Calculated properties

Ge(100)-2×1 with each dimer capped by one OH and one H and all OH aligned along one side of the row, etch step (*Ge)2(*GeH)Ge(OH) + HBr(g) → (*Ge)2(*GeH)GeBr + H2O(g) (HBr replacing OH), at the Ge whose 1.80 Å bond ruptures, initially bound to O at 1.80 Å and to Ge at 2.44, 2.45 and 2.52 Å, lateral cell area 1.28 nm²; HSE06-D3(BJ)//r2SCAN+rVV10 (remark: r2SCAN+rVV10 missed its lab check on barriers; a higher saddle may lie on the way; the saddle covers only a later part of the step); ETS (relative to separated reactants): -0.78 eV; overall activation barrier including desorption (largest uphill energy difference from any state to a later one): 0.57 eV